Calculated properties

With DFT-PBEsol, we obtain for TaCu2 (P6/mmm) a DOS near EF (about ±0.2 eV) of 0.326 states/eV per atom, a Fermi-surface average of vF of 5.455 10⁵ m/s, a Voigt–Reuss–Hill shear modulus of 90.42 GPa, a Young's modulus E in the Hill approximation of 235.3 GPa, an elastic tensor component C11 of 352.6 GPa and an elastic tensor component C12 of 124.5 GPa.
Calculations on a neutral titanium-on-germanium antisite in TiPdGe (P-6m2) (36-atom simulation cell) with DFT-r2SCAN yield an average outward relaxation of the first-neighbor shell around the defect of -0.007 angstrom and a largest displacement magnitude among host-lattice atoms of 0.199 angstrom.
With r2SCAN+D3(BJ), we obtain for CdSbI (P21/m) an average volume per atom of 39 Å3/atom.
With DFT-PBEsol, we obtain for zinc metastannate (Pnc2) (remark: without LO-TO splitting) a top zone-centre optical mode of 668 cm^-1.
With DFT-r2SCAN, we obtain for ordered GeSe0.25Te0.75 (Pmc21) an a of 8.267 angstrom, a lattice parameter b of 4.329 angstrom and a lattice constant c of 12.13 angstrom.
With DFT-PBEsol, we obtain for VIr8Ni2 (C2/m) (remark: without LO-TO splitting) a top zone-centre optical mode of 245 cm^-1.
Calculations on a substitutional antimony impurity at the zinc site (site 4 of 5) in ordered Mg0.125Hg0.25Zn0.625S (P3m1) (substituted fraction x = 1/15) with DFT-PBEsol (remark: doubtful: the moment doesn't fit the electron count, so bands are partly filled on this k-mesh) yield a calculated largest Eg near the Fermi energy of 0.744 eV and a calculated HOMO-LUMO energy gap ΔEHL of 0.000 eV.
Calculations on GaBiO4 (Cmmm) with DFT-r2SCAN yield an a of 6.566 angstrom, a lattice parameter b of 6.697 angstrom and a lattice constant c of 3.227 angstrom.
Calculations on the (010) surface of LuSeO3Cl (Pnma) (6.8 Å film) with HISS yield a calculated energy gap of 7.0 eV.
Calculations on ordered In0.5Ga0.5As0.5Sb0.5 (010) (Cm) (film thickness 8.6 Å) with DFT (LDA) yield a CBM depth below vacuum of 4.0 eV.
Calculations on a neutral cobalt vacancy defect (site 5 of 6) in Co3Cu2 (Cm) (30-atom simulation cell) with DFT-r2SCAN yield an average outward relaxation of the first-neighbor shell around the defect of -0.014 angstrom and a largest displacement magnitude among host-lattice atoms of 0.058 angstrom.
Calculations on the (10-10) surface of Nb6FeAs2 (P-62m) (6.1 Å film) with DFT-HSE06 (remark: doubtful: it includes the strain energy of another functional's geometry) yield a surface energy per unit area of 1.9 J/m².
With DFT-PBEsol, we obtain for RuPt3 (110) (P4/mmm) (film thickness 9.7 Å) an electron work function of 5.6 eV.
Calculations on ScCuSSe (100) (C2/m) (film thickness 6.2 Å) with DFT-PBEsol yield a calculated Eg^dir of 0.678 eV.
Calculations on the (001) surface of rock-salt ThN (Fm-3m) (7.7 Å film) with PET-OMat-S (machine-learned potential) yield a surface energy per unit area of 1.0 J/m².
With DFT-HSE06, we obtain for a substitutional tellurium impurity at the selenium site in Cu2PSe4 (I-42m) (substituted fraction x = 1/20) a DOS near EF (about ±0.4 eV) of 0.543 states/eV per atom.